DFT results

1. Os3NiSb3As5 (space group Pm), on the lattice of Fe3NiSb3As5: DFT-r2SCAN calculated energy band gap 0.00 eV
2. magnesium cadmium zinc sulfide MgCdZnS3 (space group P3m1): mBJ me* 0.32 mₑ